| crystal | space group | method | result |
|---|---|---|---|
| hexagonal Cu2 Li3 Zr3 | P-62m | GGA-PBEsol | volumetric mass density 4.845 g/cm^3; average nearest-neighbor distance ⟨dNN⟩ 2.733 Å; length of lattice vector a 7.593 Å; c lattice constant 2.894 Å; Li-site bond length averaged over the 10 nearest neighbours 3.007 Å |
| tetragonal Cu2 Si1 | P4/nmm | GGA-PBEsol | (ρλ)_c 8.929 10⁻¹⁶ Ω m² |